Simulation summary

According to DFT-PBEsol, CSi2N4 (space group No. 11) has a static k value of 16.